Computed values

GeSiS3 (P21/c) was studied in r2SCAN+rVV10, where its formation energy from the elements equals -0.55 eV atom⁻¹.